Computed values

rhombohedral BaK4S3 in No. 166 / r2SCAN meta-GGA / formation energy from the elements: -1.51 eV per atom
hexagonal Cl3RbV in No. 194 / HSE06 hybrid DFT / formation energy from the elements: -2.02 eV per atom